Computed values

crystal	space group	case	theory	result	lab value
Li2SrSnS4	I-42m, No. 121	-	r2SCAN	density 3.23 g/cm3; decomposition energy (negative if stable) -21 meV per atom; cohesive energy of the solid 3.93 eV per atom	density = 3.296 g/cm³ (tetragonal, calculated from X-ray cell)
CuCo2VS4	Cmm2, No. 35	-	r2SCAN	mean atomic volume 18.9 Å^3/atom	-
RbScSiO4	P31c, No. 159	-	r2SCAN	mean atomic volume 17.4 Å^3/atom	-
NaPtAs	P21/c, No. 14	non-spin-polarized	r2SCAN	mean atomic volume 20.8 Å^3/atom	-